Calculated properties

crystal	symmetry	theory	single-crystal elastic constant C11 [GPa]	single-crystal elastic constant C12 [GPa]	single-crystal elastic constant C13 [GPa]	single-crystal elastic constant C33 [GPa]	single-crystal elastic constant C44 [GPa]	single-crystal elastic constant C14 [GPa]
Sr2Mg16Zn	R3m	r²SCAN	67.1	20.4	14.9	77.3	20.5	-1.4